Crystal  Space group  System  expt.  Theory  Remark  Result
ordered Sc0.8Al0.2N  Immm, orthorhombic  -  -  GGA-PBEsol  -  volume 10.6 Å³ per atom
HfZrN2  P-6m2  +1.6% uniaxial strain along [1-100]  -  GGA-PBEsol  doubtful  mean Fermi velocity 4.734 10⁵ m/s
MoBr3  P6_3/mcm, hexagonal  -  -  PBE+D3(BJ)  doubtful: the k-mesh, or the interpolation on it, may be too coarse  net moment 0.54 μB per atom
ordered W0.5Mo0.5SeTe  P3m1, trigonal  -  -  PBE+D3(BJ)  -  volume 21.8 Å³ per atom
Ga4Al2P3Sb3  P-4m2  +2.4% uniaxial strain along [110], other dimensions held  -  HSE06@PBE  -  calculated smallest direct gap 0.740 eV
GdLaRu4Si4  Cmmm, orthorhombic  -0.5% biaxial strain in the (010) plane  -  GGA-PBEsol  -  lattice constant a 5.876 Å; lattice constant b 9.725 Å; lattice constant c 5.874 Å; density 8.043 g/cm³; mean distance to the nearest neighbour 2.530 Å; shortest distance from Ru to its first shell of neighbours 2.361 Å
Cs2CuGaI6  Fm-3m, cubic  -  -  PET-MAD-S 1.6 (machine-learned potential)  -  volume 37.2 Å³ per atom
ScAsSe2Te  -  2D sheet  -  GGA-PBE  doubtful  ionization potential 6.24 eV
cubic LaAlO3  -  -  La2Al2O6 (R-3c): formation enthalpy = -3588 kJ/mol (298 K)  r²SCAN  doubtful: it includes the strain energy of another functional's geometry  energy of formation -3.68 eV per atom
CdPO3  R3  +2.4% uniaxial strain along [0001]  -  GGA-PBEsol  -  calculated smallest direct gap 1.601 eV
Zn6S3SeTe2  P3m1  -  -  GGA-PBE  -  mean electron mass 0.14 electron masses
Ir3CoO6  Cmmm, orthorhombic  -  -  PBE+U  -  largest spin moment on one atom 2.700 μB